Calculated properties

* SnSi9 (#160): AM05 (remark: doubtful: it includes the strain energy of another functional's geometry) heat of formation 0.07 eV per atom